Computed values

Compound & Symmetry & Functional & Result \\
\hline
AlIrRuY₂ & Imm2, orthorhombic & DFT (r2SCAN) & Bader volume averaged over Y sites 15.4 Å^3; Bader volume averaged over Ru sites 28.3 Å^3; Bader volume averaged over Ir sites 30.8 Å^3; Bader volume averaged over Al sites 10.3 Å^3 \\
ScAgSrF₆ & P3̄1c, trigonal & DFT (r2SCAN) & Bader volume averaged over Ag sites 20.8 Å^3; Bader volume averaged over Sr sites 17.9 Å^3; Bader volume averaged over Sc sites 8.1 Å^3; Bader volume averaged over F sites 16.7 Å^3 \\